Computed values

rhombohedral ZnF3 (R-3c, No. 167) by HSE06 hybrid DFT → theoretical energy gap for one spin direction 9.07 eV
La8As3TeSe4 (R-3m) by r2SCAN+rVV10 → DOS at E_F 0.37 per eV per atom
ZrICl2 (Cmcm) by r2SCAN+rVV10 → V/N 31.5 Å^3/atom
hexagonal La3PdSn3Ge2 (P-62m, No. 189) by r2SCAN meta-GGA → V/N 25.6 Å^3/atom
BPSe4 (P222) by r2SCAN+rVV10 → occupation n_2p per B atom 2.3, occupation n_3p per P atom 2.9, occupation n_4p per Se atom 4.2, DOS-weighted average of E − E_VBM over occupied Se 4p states -2.86 eV
monoclinic SrGa2O4 (P21/c, No. 14) by r2SCAN meta-GGA → occupation n_4s per Ga atom 0.5, DOS-weighted average of E − E_VBM over occupied Ga 4s states -4.89 eV, occupation n_4p per Ga atom 0.8, DOS-weighted average of E − E_VBM over occupied Ga 4p states -2.74 eV, occupation n_2p per O atom 5.1, DOS-weighted average of E − E_VBM over occupied O 2p states -1.51 eV
monoclinic Li3YAc2Se6 (C2/m, No. 12) by r2SCAN+rVV10 → theoretical spin-orbit-corrected direct band-gap energy 2.09 eV
orthorhombic Cs2Ag2ZrS4 (C222, No. 21) by r2SCAN+rVV10 → magnitude of C_Q(Zr) 1.53 MHz, frequency of the uppermost Zr NQR line 0.440 MHz, main component V_zz of the EFG tensor at S 5.48 ×10²¹ V/m², (V_xx − V_yy)/V_zz at the S site 0.64, magnitude of C_Q(S) 9.20 MHz, frequency of the uppermost S NQR line 4.90 MHz
orthorhombic MgCuGa (Pnma, No. 62) by r2SCAN meta-GGA → DOS at E_F 0.29 per eV per atom
rhombohedral Y8NiSe3S4 (R-3m, No. 166) by r2SCAN meta-GGA → occupation n_4d per Y atom 2.2, occupation n_3d per Ni atom 8.8, Ni 3d-band center vs. E_F (occupied states) -2.12 eV, occupation n_4p per Se atom 4.6, Se 4p-band center vs. E_F (occupied states) -4.93 eV, occupation n_3p per S atom 4.7
orthorhombic BaGa2Te4 (Cccm, No. 66) by r2SCAN+rVV10 → bulk modulus divided by modulus of rigidity 1.65, compressional wave velocity 2.93 km/s, transverse speed of sound 1.70 km/s, average speed of sound 1.88 km/s, θ_D 172 K, κ_L,min 0.33 W m-1 K-1
orthorhombic BaZnSn2 (Cmcm, No. 63) by r2SCAN meta-GGA → mean net atomic charge of Ba from Bader analysis 1.25 e, mean net atomic charge of Zn from Bader analysis -0.12 e, mean net atomic charge of Sn from Bader analysis -0.57 e